Zr4CN3 in P-3m1 by DFT-LDA -> electronic DOS in a window of about ±0.2 eV centered on the Fermi energy 0.278 states/eV per atom
KAuO2 in Cmcm by r2SCAN+D4 -> theoretical band gap 1.88 eV
(010) Ag2SiTe3 surface in Cc, 13.3 Å thick film by r2SCAN meta-GGA -> electron affinity (EA) 4.51 eV
Sc2ZnO4 in R3m, nitrogen-for-oxygen substitution (site 2 of 4), 1 out of 16 by r2SCAN+rVV10 -> total spin moment ms of the cell 1 μ_B, maximum local spin moment 0.614 μ_B